PBE+D3(BJ) gives CdMgCl4 (space group C2/m) a hole mass (harmonic mean over directions) of 1.507 m_e.

HSE06 gives a sheet of BiSbSeTe2 (remark: doubtful) an ionization potential of 5.4 eV.